Calculated properties

r²SCAN+rVV10 gives the reaction O-H* + SiMe3(OEt) → O-SiMe3* + EtOH (first ligand exchange) on amorphous SiO2 surface with an OH density of 4.1 nm⁻² (surface supercell of 1.45 nm²) (remark: one patch of a glass that a learned potential made) a transition-state interatomic distance of the H–O bond made in the reaction of 0.98 Å, a transition-state interatomic distance of the Si–O bond made in the reaction of 2.11 Å, a transition-state interatomic distance of the O–H bond broken in the reaction of 1.87 Å, a transition-state interatomic distance of the Si–O bond broken in the reaction of 1.83 Å and a lower bound on the imaginary mode frequency at the first-order saddle point of 112 cm-1.

r²SCAN+rVV10 gives the reaction CoCp(CO)2 → C7H4CoO2* + H* (by C-H scission; CoCp(CO)2 = dicarbonyl(cyclopentadienyl)cobalt) on Cu2O(100) with 5.6 bridging OH/nm² (model of native copper oxide) (supercell area of 1.43 nm²) a d_TS(H–O) of the bond formed in the reaction of 1.36 Å, a d_TS(C–Cu) of the bond formed in the reaction of 1.95 Å, a C–H separation at the saddle point for the bond that breaks of 1.26 Å, a minimum possible magnitude of the transition state's imaginary frequency of 451 cm-1 and a ΔE_ZPE of the transition state with respect to the isolated reactants of -0.13 eV.

r²SCAN+rVV10 gives the reaction C4H10O3P* + H2 → BuPO3H2 + H* at a full inhibitor layer of butylphosphonic acid (bound by BuPO3H2 + OH* → PC4H10O3* + H2O; 4.5 per nm²) on hydroxylated m-ZrO2(-111) with 4.5 bridging OH/nm² (supercell area of 1.33 nm²) (remark: an unconfirmed saddle; the reference surface relaxed to a lower form; the saddle may be that of another motion) a d_TS(H–O) of the bond formed in the reaction of 1.00 Å, a d_TS(H–Zr) of the bond formed in the reaction of 2.16 Å, a H-H distance at the transition state, for a bond that the reaction breaks of 2.08 Å, a shorter of the two scissile oxygen–zirconium bond distances at the transition state of 2.21 Å, an oxygen–zirconium distance in the transition state for the longer of the two such bonds broken in the reaction of 2.66 Å and a minimum possible magnitude of the transition state's imaginary frequency of 320 cm-1.

r²SCAN+rVV10 predicts that the reaction O-H* + SiPh(OMe)3 → O-SiPh(OMe)2* + MeOH (SiPh(OMe)3 = trimethoxy(phenyl)silane) on amorphous HfO2 surface with an OH density of 6.7 nm⁻² (supercell area of 1.19 nm²) (remark: one patch of a glass that a learned potential made; the saddle covers only part of the step) has a d_TS(H–O) of the bond formed in the reaction of 1.21 Å, a d_TS(Si–O) of the bond formed in the reaction of 1.69 Å, an O–H separation at the saddle point for the bond that breaks of 1.21 Å, a Si–O separation at the saddle point for the bond that breaks of 1.86 Å, a minimum possible magnitude of the transition state's imaginary frequency of 403 cm-1 and a ΔE_ZPE of the transition state with respect to the isolated reactants of -0.03 eV.

r²SCAN+rVV10 gives the reaction PH2(tBu) → C4H10P* + H* (by P-H scission, with the H going to the surface's O; PH2(tBu) = (tert-butyl)phosphine) on amorphous Al2O3 with 7.2 OH per nm² (1.11 nm² cell) (remark: one patch of a glass that a learned potential made; the slab has a lower form) a d_TS(H–O) of the bond formed in the reaction of 1.16 Å, a d_TS(P–Al) of the bond formed in the reaction of 2.42 Å, a P–H separation at the saddle point for the bond that breaks of 1.80 Å and a minimum possible magnitude of the transition state's imaginary frequency of 537 cm-1.

r²SCAN+rVV10 gives the reaction C2H3O2* + H2 → AcOH + H* at a full inhibitor layer of acetic acid (bound by AcOH + OH* → C2H3O2* + H2O; 4.1 per nm²) on amorphous TiO2 surface with an OH density of 4.1 nm⁻² (supercell area of 1.46 nm²) (remark: one patch of a glass that a learned potential made) a d_TS(H–O) of the bond formed in the reaction of 1.28 Å, a d_TS(H–Ti) of the bond formed in the reaction of 2.94 Å, a H-H distance at the transition state, for a bond that the reaction breaks of 0.94 Å, a smallest of the 3 scissile oxygen–titanium bond distances at the transition state of 2.08 Å, a longest oxygen–titanium distance in the transition state among the 3 such bonds broken in the reaction of 4.52 Å and a minimum possible magnitude of the transition state's imaginary frequency of 337 cm-1.